First-principles data

DFT (r2SCAN) gives Ca7ZnTa32O88 (space group C2) a net magnetic moment of 0.00 μB/atom.
HSE06+D3 gives Mg2ZnSeS2 (space group Cmc21) a net magnetic moment of 0.00 μB/atom.
DFT (r2SCAN) gives Ac4Ir6O19 (space group I23) a net magnetic moment of 0.00 μB/atom.
DFT (r2SCAN) gives Co4Ga3Ge (space group R3) a net magnetic moment of 0.40 μB/atom.
r2SCAN+rVV10 gives Li2Sn2S3 (space group C2/c) a net magnetic moment of 0.00 μB/atom.
DFT (r2SCAN) gives CaB2O4(I) a net magnetic moment of 0.00 μB/atom.
DFT (r2SCAN) predicts that Sr3WN4 (space group Pmn21) has a net magnetic moment of 0.00 μB/atom.
r2SCAN+rVV10 predicts that CrTe5 (space group P-1) has a net magnetic moment of 0.00 μB/atom.
DFT (r2SCAN) predicts that ScIr6Si4 (space group P-6m2) has a net magnetic moment of 0.00 μB/atom.
r2SCAN+rVV10 predicts that Cs15KTa8I48 (space group F-43m) has a net magnetic moment of 0.11 μB/atom.
DFT (r2SCAN) predicts that ZrNiGa (space group P-62m) has a net magnetic moment of 0.00 μB/atom.
DFT (r2SCAN) gives LiAg4Sb (space group Cmmm) a net magnetic moment of 0.00 μB/atom.
DFT (r2SCAN) predicts that CdBiSb (space group P1) has a net magnetic moment of 0.00 μB/atom.
DFT (r2SCAN) predicts that Li4Mg (space group R-3m) has a net magnetic moment of 0.00 μB/atom.
r2SCAN+U gives Sc7InCr8Te8O48 (space group P-1) a net magnetic moment of 0.00 μB/atom.
DFT (r2SCAN) gives PuMoC2 (space group Pnma) a net magnetic moment of 0.00 μB/atom.